First-principles data

[SevenNet-0 (machine-learned potential)] AlGa5As5Sb (Pm), O_i^{0}, supercell size: 24 atoms, reference: pure elements: formation energy = -1.30 eV
[HSEsol] (110) Ga3RhSc4 surface (P4/mmm), 4.7 Å slab (remark: doubtful: it includes the strain energy of another functional's geometry): surface energy = 1.49 J/m2
[r2SCAN+SOC] (010) Al2GaRu3 surface (Cmmm), 12.6 Å slab: density of states within about 0.2 eV of the Fermi level = 0.918 states/eV per atom
[hybrid DFT (HSE06)] (100) RhEuSi3 surface (I4mm), 6.2 Å slab: calculated band gap = 0.00 eV
[SevenNet-l3i5 (machine-learned potential)] BiAg4Ca4Sb3 (Pm): highest zone-centre vibration of the computed cell = 162.3 cm⁻¹, energy of mixing from CaAgSb and CaAgBi in the Pnma structure = 0.604 meV/atom
[HISS] AlCrSe3 (Cmc21), Cr_i^{0}, 30-atom simulation cell: calculated gap between filled and empty levels = 0.610 eV, net spin moment of the cell = 24 μB, largest spin moment on one atom = 3.753 μB
[DFT (r2SCAN)] (110) In4ZnCa surface (Cmcm), 8.6 Å slab: mean distance to the nearest neighbour = 2.899 Å, distance between the film's outermost nuclei = 7.930 Å, shortest distance between two atoms = 2.750 Å
[DFT (r2SCAN)] Ir8Co (I4/mmm): density of states within about 0.4 eV of the Fermi level = 0.997 states/eV per atom
[DFT (r2SCAN)] CrMoRu6 (P-6m2): transverse speed of sound in a polycrystal = 3.813 km/s, elastic Debye temperature = 530.6 K
[hybrid DFT (HSE06)] MgMnBi2S4Cl2 (C2/m) (remark: not the ground state): calculated band gap = 2.39 eV
[DFT (PBEsol)] (101) Fe2RuZr3 surface (P4/mmm), 6.0 Å slab: net magnetic moment = 0.31 μB/atom
[AM05] CsZnAs (C2/m), P substituting for As, 1 in 12 (remark: doubtful: it includes the strain energy of another functional's geometry): substitution energy = 0.10 eV